[r²SCAN] LiSr3TaO6 (R-3c, No. 167): average vibrational frequency of the lithium atoms = 247 cm^-1, average vibrational frequency of the strontium atoms = 147 cm^-1, average vibrational frequency of the tantalum atoms = 175 cm^-1, average vibrational frequency of the oxygen atoms = 375 cm^-1
[r²SCAN] Hf3ZrO8 (P-1): average vibrational frequency of the hafnium atoms = 167 cm^-1, average vibrational frequency of the zirconium atoms = 241 cm^-1, average vibrational frequency of the oxygen atoms = 462 cm^-1
[r²SCAN+rVV10] Cs3RhO3 (Cmcm, No. 63): average vibrational frequency of the cesium atoms = 67 cm^-1, average vibrational frequency of the rhodium atoms = 186 cm^-1, average vibrational frequency of the oxygen atoms = 340 cm^-1
[r²SCAN] La2CuP2O (C2/m): average phonon frequency ⟨ω⟩ = 204 cm^-1, first-moment Debye temperature = 392 K, maximum phonon gap = 34 cm^-1, zero-point energy correction = 38.0 meV per atom, specific heat c_v at 298 K = 0.324 J g⁻¹ K⁻¹
[r²SCAN+rVV10] BaMg2Bi2 (P-3m1, No. 164): average vibrational frequency of the barium atoms = 80 cm^-1, average vibrational frequency of the magnesium atoms = 197 cm^-1, average vibrational frequency of the bismuth atoms = 74 cm^-1
[r²SCAN] GaHf3N2 (P63/mmc, No. 194): average vibrational frequency of the gallium atoms = 142 cm^-1, average vibrational frequency of the hafnium atoms = 141 cm^-1, average vibrational frequency of the nitrogen atoms = 503 cm^-1
[r²SCAN+rVV10] AlSe (P63/mmc, No. 194): average vibrational frequency of the aluminum atoms = 291 cm^-1, average vibrational frequency of the selenium atoms = 144 cm^-1
[r²SCAN] HfTi2N (Cmmm, No. 65): average vibrational frequency of the hafnium atoms = 123 cm^-1, average vibrational frequency of the titanium atoms = 270 cm^-1, average vibrational frequency of the nitrogen atoms = 525 cm^-1
[r²SCAN+rVV10] (C8H14N2)Br2 (P-1, No. 2): average vibrational frequency of the carbon atoms = 853 cm^-1, average vibrational frequency of the hydrogen atoms = 1715 cm^-1, average vibrational frequency of the nitrogen atoms = 688 cm^-1, average vibrational frequency of the bromine atoms = 77 cm^-1
[r²SCAN+rVV10] 3R-MoSe2: average vibrational frequency of the molybdenum atoms = 233 cm^-1, average vibrational frequency of the selenium atoms = 190 cm^-1
[r²SCAN] wolframite-type MgWO4 (P2/c): average vibrational frequency of the magnesium atoms = 303 cm^-1, average vibrational frequency of the tungsten atoms = 197 cm^-1, average vibrational frequency of the oxygen atoms = 490 cm^-1
[r²SCAN+rVV10] C12H2AgCl2N4 (P2/c): average vibrational frequency of the silver atoms = 68 cm^-1, average vibrational frequency of the carbon atoms = 837 cm^-1, average vibrational frequency of the nitrogen atoms = 532 cm^-1, average vibrational frequency of the hydrogen atoms = 1664 cm^-1, average vibrational frequency of the chlorine atoms = 224 cm^-1
[r²SCAN] ordered Ag2Te0.5Se2.5 (I4/m, No. 87): average vibrational frequency of the silver atoms = 87 cm^-1, average vibrational frequency of the tellurium atoms = 114 cm^-1, average vibrational frequency of the selenium atoms = 104 cm^-1
[r²SCAN+U] double perovskite Ba2MnWO6: average vibrational frequency of the barium atoms = 103 cm^-1, average vibrational frequency of the manganese atoms = 190 cm^-1, average vibrational frequency of the tungsten atoms = 193 cm^-1, average vibrational frequency of the oxygen atoms = 391 cm^-1
[r²SCAN+rVV10] GaAlSb2 (I-42d): average vibrational frequency of the gallium atoms = 163 cm^-1, average vibrational frequency of the aluminum atoms = 280 cm^-1, average vibrational frequency of the antimony atoms = 126 cm^-1
[r²SCAN] AgInSiS4 (I-4, No. 82): average vibrational frequency of the silver atoms = 70 cm^-1, average vibrational frequency of the indium atoms = 122 cm^-1, average vibrational frequency of the silicon atoms = 388 cm^-1, average vibrational frequency of the sulfur atoms = 255 cm^-1
[r²SCAN] La2MgIrO6 (P21/c, No. 14): average phonon frequency ⟨ω⟩ = 318 cm^-1, first-moment Debye temperature = 609 K, maximum phonon gap = 57 cm^-1, zero-point energy correction = 59.1 meV per atom, specific heat c_v at 298 K = 0.339 J g⁻¹ K⁻¹
[r²SCAN+U] FePO4-II: average vibrational frequency of the iron atoms = 235 cm^-1, average vibrational frequency of the phosphorus atoms = 635 cm^-1, average vibrational frequency of the oxygen atoms = 523 cm^-1
[r²SCAN] LiBa3SbO6 (R-3c, No. 167): average vibrational frequency of the lithium atoms = 229 cm^-1, average vibrational frequency of the barium atoms = 109 cm^-1, average vibrational frequency of the antimony atoms = 234 cm^-1, average vibrational frequency of the oxygen atoms = 357 cm^-1
[r²SCAN] iridarsenite (IrAs2): average vibrational frequency of the iridium atoms = 158 cm^-1, average vibrational frequency of the arsenic atoms = 222 cm^-1
[r²SCAN] AgCd2GaS4 (Pmn21, No. 31): average vibrational frequency of the silver atoms = 67 cm^-1, average vibrational frequency of the cadmium atoms = 98 cm^-1, average vibrational frequency of the gallium atoms = 182 cm^-1, average vibrational frequency of the sulfur atoms = 255 cm^-1
[r²SCAN] Nd2Zr2O7 (Fd-3m): average vibrational frequency of the neodymium atoms = 119 cm^-1, average vibrational frequency of the zirconium atoms = 220 cm^-1, average vibrational frequency of the oxygen atoms = 403 cm^-1
[r²SCAN] PdPtF6 (P21/c, No. 14): average vibrational frequency of the palladium atoms = 161 cm^-1, average vibrational frequency of the platinum atoms = 195 cm^-1, average vibrational frequency of the fluorine atoms = 328 cm^-1
[r²SCAN] Mn2ZrS4 (P4122): average vibrational frequency of the manganese atoms = 147 cm^-1, average vibrational frequency of the zirconium atoms = 143 cm^-1, average vibrational frequency of the sulfur atoms = 235 cm^-1